Simulation summary

BaLu4In5 (P4/mmm), (001) surface by DFT-PBE → work function Φ 2.0 eV
BaTh2IrPt2 (Cmcm), (010) surface by DFT-PBE → work function Φ 1.8 eV
marcasite-type RuSb2(101) (Pnnm, no. 58) by r²SCAN+rVV10 → work function Φ 4.7 eV
marcasite-type RuP2 (Pnnm), (101) surface by DFT (r2SCAN) → work function Φ 5.0 eV
face-centered cubic Pb(100) by DFT (r2SCAN) → work function Φ 3.9 eV [lab value: work function 4.01 eV ((100) face)]
AlB2-type BaGa2(0001) by DFT-PBE → work function Φ 1.5 eV
BaTh2Si6(10-13) (P6/mmm, no. 191) by r²SCAN+rVV10 → work function Φ 3.7 eV
Ba2CuNiN2 (P21/c), (001) surface by DFT (r2SCAN) → work function Φ 1.6 eV
AgHg(011) (Pmma, no. 51) by DFT (r2SCAN) → work function Φ 4.2 eV
Pt2PdSi(211) (I4/mcm, no. 140) by DFT (r2SCAN) → work function Φ 5.2 eV
Au3In2 (P-3m1), (10-11) surface by r²SCAN+rVV10 → work function Φ 4.4 eV
LaRhGe(001) (P4/nmm, no. 129) by r²SCAN+rVV10 → work function Φ 2.4 eV
CeMg2Si2-type BaPd2As2(113) by DFT (r2SCAN) → work function Φ 3.5 eV
CsPt2(11-21) (P6/mmm, no. 191) by DFT-PBE → work function Φ 2.6 eV
CuZn3Te4 (P63mc), (10-10) surface by DFT-PBE → work function Φ 5.4 eV
MgIrPt2 (P4/mmm), (101) surface by DFT (r2SCAN) → work function Φ 4.6 eV
omega-Hf(10-11) by DFT (r2SCAN) → work function Φ 4.0 eV [lab value: Hf (hcp, P63/mmc): work function 3.9 eV (photoemission)]
Ba4Ge4H(001) (P21/m, no. 11) by r²SCAN+rVV10 → work function Φ 1.9 eV
LiLa2Os(110) (Fm-3m, no. 225) by r²SCAN+rVV10 → work function Φ 2.9 eV
Pt2AuGa(102) (P4/mmm, no. 123) by DFT (r2SCAN) → work function Φ 5.2 eV
NiPtGe(001) (P4/nmm, no. 129), spin-paired calculation by DFT (r2SCAN) → work function Φ 4.7 eV
NaCl-type ThP(100) by DFT-PBE → work function Φ 3.0 eV
BaPtP (P213), (100) surface by r²SCAN+rVV10 → work function Φ 3.1 eV
Na2Mg2Hf6Tc5(001) (I4/mmm, no. 139) by r²SCAN+rVV10 → work function Φ 2.9 eV
Ca2Ni6In (I41/amd), (001) surface by DFT (r2SCAN) → work function Φ 3.2 eV
TaAs(110) (I41md, no. 109) by r²SCAN+rVV10 → work function Φ 4.2 eV
OsPtSi(111) (Pnma, no. 62) by DFT (r2SCAN) → work function Φ 5.1 eV
AcPdSi3(100) (I4mm, no. 107) by DFT (r2SCAN) → work function Φ 3.6 eV
CeZrRe4 (P-3m1), (0001) surface by DFT-PBE → work function Φ 2.5 eV
YPd2Bi(111) (Fm-3m, no. 225) by r²SCAN+rVV10 → work function Φ 4.6 eV
Sc3CoC4(112) (Immm, no. 71), spin-paired calculation by DFT (r2SCAN) → work function Φ 3.3 eV
K2Hf3Se6(001) (C2/m, no. 12) by DFT-PBE → work function Φ 1.5 eV